Simulation summary

Calculations on orthorhombic Al3P2As (Imm2) with GFN1-xTB (tight binding) (remark: without LO-TO splitting) yield a highest-frequency Γ mode without LO–TO splitting of 402 cm⁻¹.

With DFT-PBEsol, we obtain for Zr2N2Se (P63/mmc) (remark: without LO-TO splitting) a highest-frequency Γ mode without LO–TO splitting of 628 cm⁻¹.

Calculations on rhombohedral ordered In0.5Al0.5P0.75As0.25 (R3m) ((0001)-plane biaxial strain: +3%, cell clamped out of plane) with DFT-PBEsol (remark: without LO-TO splitting) yield a highest-frequency Γ mode without LO–TO splitting of 413 cm⁻¹.

Calculations on tetragonal Mn4BC (I422) with HISS (remark: without LO-TO splitting) yield a highest-frequency Γ mode without LO–TO splitting of 632 cm⁻¹.

With r²SCAN+rVV10, we obtain for HfNbPtS6 (P3m1) (remark: without LO-TO splitting) a highest-frequency Γ mode without LO–TO splitting of 377 cm⁻¹.

With DFT (r2SCAN), we obtain for CaYC4 (Cmmm) (+3% uniaxial strain along [001]) (remark: without LO-TO splitting) a highest-frequency Γ mode without LO–TO splitting of 1824 cm⁻¹.

Calculations on monoclinic K2CdSnS4 (C2) with DFT-PBEsol (remark: without LO-TO splitting) yield a highest-frequency Γ mode without LO–TO splitting of 345 cm⁻¹.

Calculations on trigonal Ca2H3Br (P-3m1) with DFT (r2SCAN) (remark: without LO-TO splitting) yield a highest-frequency Γ mode without LO–TO splitting of 1085 cm⁻¹.

Calculations on Li3LaAs2 (P-3m1) with DFT (r2SCAN) (remark: without LO-TO splitting) yield a highest-frequency Γ mode without LO–TO splitting of 410 cm⁻¹.

With DFT (r2SCAN), we obtain for tetragonal ordered LiIn0.5Ga0.5Se2 (I-4) (remark: without LO-TO splitting) a highest-frequency Γ mode without LO–TO splitting of 351 cm⁻¹.

With MACE-MPA-0 (machine-learned potential), we obtain for orthorhombic ordered Sn0.4Si0.1Ge0.5 (Imm2) (ε_biax = -2% in the (010) plane) (remark: without LO-TO splitting) a highest-frequency Γ mode without LO–TO splitting of 281 cm⁻¹.

Calculations on tetragonal TiAuAl2 (P4/mmm) with SevenNet-0 (machine-learned potential) (remark: without LO-TO splitting) yield a highest-frequency Γ mode without LO–TO splitting of 289 cm⁻¹.

With SevenNet-0 (machine-learned potential), we obtain for rhombohedral Ga5AlP2As4 (R3) (+3.6% strain along the [1-100] axis, no transverse cell relaxation) (remark: without LO-TO splitting) a highest-frequency Γ mode without LO–TO splitting of 354 cm⁻¹.

With DFT (LDA), we obtain for γ-gallium selenide (R3m) (shear strain of +1.5% between the [11-20] and [1-100] directions) (remark: without LO-TO splitting) a highest-frequency Γ mode without LO–TO splitting of 312 cm⁻¹. Experiment gives unstrained GaSe (γ, R3m) a highest zone-centre phonon of 307.4 cm⁻¹ (single crystal, 298 K, A1 mode, Raman scattering).

With DFT (r2SCAN), we obtain for rhombohedral ordered BaS0.5Te0.5 (R3m) (remark: without LO-TO splitting) a highest-frequency Γ mode without LO–TO splitting of 182 cm⁻¹.

Calculations on Ruddlesden-Popper Ba2ZrO4 (ε_biax = -1.5% in the (001) plane) with DFT-PBEsol (remark: without LO-TO splitting) yield a highest-frequency Γ mode without LO–TO splitting of 569 cm⁻¹.